A thin film exposing the (110) face of TiTe₄ (~14 Å thick) was studied in vdW-DF2, where its calculated band gap equals 0.0 eV. Te on the Br site (TeBr) in trigonal Cs₂LiIrBr₆ [P3̄m1] (substituted fraction x = 1/18) was studied in r2SCAN, where its substitution energy equals 2.1 eV.